Q: What does r2SCAN give for an O vacancy near the interface of nitrided SiO2 on 4H-SiC(11-20) (interface 1, depth 2.6 Å into a-SiO$_{2}$, 2 silicon neighbors) (remark: one site in one model; one charge is only metastable; a charge may be bound only by the small cell; the same calculation in HSE06 missed its lab check)?
A: The (+1/0) charge transition level above the VBM of 4H-SiC is -1.67 eV.